First-principles data

Cu2MgSnTe4 [I-4], N on Te's site / r2SCAN+rVV10 with HSE06 band edges / transition level ε(0/-1) measured from the VBM 0.05 eV / transition level ε(0/-1) measured down from the CBM 0.66 eV
ferroelectric orthorhombic HfO₂, Mg_Hf–Zr_Hf complex / DFT (r2SCAN) (remark: the host may rearrange around Mg_Hf–Zr_Hf(+1)) / transition level ε(+1/0) measured from the VBM 0.04 eV